formula, case, theory, remark, ΔE_B(Zr 3d5/2) relative to the substrate line [eV], initial-state term of ΔE_B(Zr 3d5/2) relative to the substrate line [eV], "Zr 3d5/2 XPS shift due to final-state effects, measured from the substrate's own peak [eV]"
"ZrO2(-111) (monoclinic, hydroxylated, bridging OH at 4.5 nm⁻²)", "surface Zr atom (bonded to 6 O, and to Cl of the adsorbate; 1.5 Å below the adsorbate-free surface's top heavy atom) beside intact adsorbed SiH2Cl2, adsorbed at an areal density of 0.75/nm²", r2SCAN ΔSCF on r2SCAN+rVV10 geometries, "its lab check passed, but had no case like this; at best metastable, as a reacted form is lower; a bond of the surface opens; less sure for a transition metal in a compound", 0.13, 0.07, 0.06